Computed values

| crystal | symmetry | method | result |
|---|---|---|---|
| AgZn2WO6 | C2/m | r²SCAN | hole effective mass at 24 degrees from the direction perpendicular to the ab plane 6.1 m_e; hole effective mass mh* at 4° to the [10−1] axis 9.4 m_e; hole mass along the b-axis 11 m_e |
| Al5Y9S21 | R3 | r²SCAN | ab-plane hole mass 1.1 m_e; hole effective mass along c 2.1 m_e |
| CdSb2S3Br2 | C2/m | r²SCAN+rVV10 | hole mass along the b-axis 1.3 m_e; hole band mass in a direction inclined at 12° to [100] 2.4 m_e; hole effective mass at 12 degrees from the direction perpendicular to the ab plane 6.1 m_e |
| CdCaTl2F6 | P4/mmm | r²SCAN | ab-plane hole mass 0.70 m_e |
| InB3O6 | Ibam | r²SCAN | hole effective mass along c 1.2 m_e; hole mass along the b-axis 1.6 m_e; hole effective mass along the a axis 8.6 m_e |
| NbScO4 | Pnc2 | r²SCAN | hole effective mass along c 2.5 m_e; hole mass along the b-axis 10 m_e; hole effective mass along the a axis 21 m_e |
| Na2(IO3)(OH) | Pmn21 | r²SCAN | hole effective mass along c 3.1 m_e; hole mass along the b-axis 3.5 m_e; hole effective mass along the a axis 13 m_e |
| PuRb2Br6 | P4/mnc | r²SCAN+rVV10 | ab-plane hole mass 1.6 m_e; hole effective mass along c 32 m_e |
| NpCs2Cl4F2 | C2/m | r²SCAN+rVV10 | hole mass along the b-axis 28 m_e |
| MnLaBa2Te5 | Cmc21 | r²SCAN+rVV10 | hole effective mass along c 1.2 m_e; hole mass along the b-axis 2.2 m_e; hole effective mass along the a axis 2.9 m_e |
| CaZn2Si2O7·H2O | Aea2 | r²SCAN | hole effective mass along c 3.9 m_e; hole mass along the b-axis 4.4 m_e; hole effective mass along the a axis 7.4 m_e |
| AlBiS3 | Ama2 | r²SCAN+rVV10 | hole effective mass along the a axis 0.63 m_e; hole effective mass along c 2.2 m_e; hole mass along the b-axis 3.0 m_e |
| CuBaSi2O6 | I41/acd | r²SCAN | ab-plane hole mass 30 m_e |
| BeCa2P2 | Cmc21 | r²SCAN | hole effective mass along the a axis 0.18 m_e; hole mass along the b-axis 0.91 m_e; hole effective mass along c 1.0 m_e |
| MoWTe4 | Cmm2 | r²SCAN+rVV10 | hole effective mass along c 0.87 m_e; hole effective mass along the a axis 0.93 m_e; hole mass along the b-axis 2.2 m_e |
| PaScMg2S6 | R3 | r²SCAN | ab-plane hole mass 2.4 m_e; hole effective mass along c 2.3 m_e |
| Cr2MnTeO8 | Cmmm | r²SCAN+U | hole effective mass along c 2.3 m_e; hole effective mass along the a axis 5.4 m_e; hole mass along the b-axis 6.6 m_e |
| Li3Mg(CO3)(PO4) | P21 | r²SCAN | hole effective mass at 6 degrees from the direction perpendicular to the ab plane 6.4 m_e; hole mass along the b-axis 7.0 m_e; hole band mass in a direction inclined at 6° to [100] 12 m_e |
| K4ScPu3S8 | R-3m | r²SCAN+rVV10 | ab-plane hole mass 38 m_e |
| CrMg2BaN4 | Pmn21 | r²SCAN | hole effective mass along c 0.80 m_e; hole effective mass along the a axis 2.9 m_e; hole mass along the b-axis 4.0 m_e |
| HfTl2I2Cl4 | C2/m | r²SCAN+rVV10 | hole effective mass along c 0.41 m_e; hole mass along the b-axis 4.5 m_e; hole effective mass perpendicular to the bc plane 6.3 m_e |
| IrFeAcO6 | P312 | r²SCAN+U | ab-plane hole mass 5.0 m_e; hole effective mass along c 5.5 m_e |
| NpMgK2Se4 | P2/m | r²SCAN+rVV10 | hole mass along the b-axis 0.68 m_e |
| CdKP3O9 | P-6c2 | r²SCAN | ab-plane hole mass 8.4 m_e; hole effective mass along c 2.5 m_e |